When TaO(HPO4)(OH)3(H2O)²⁻ (aq) (distorted octahedral, singlet, ligand bound by 1 phosphoryl O, protonated at phosphoryl O; ligand, in any protonation state: phosphate) is calculated with ωB97M-V/SMD//B3LYP-D4 with no outer waters, the IAO charge on Ta is 1.88 e, the intrinsic atomic orbital (IAO) charge of the HPO4 ligand is -1.59 e, the average intrinsic atomic orbital (IAO) charge per OH ligand is -0.49 e, the IAO charge on the oxo ligand is -0.84 e, the OH2 ligand group charge from intrinsic atomic orbital analysis is 0.02 e and the most positive H atomic charge (IAO) is 0.413 e.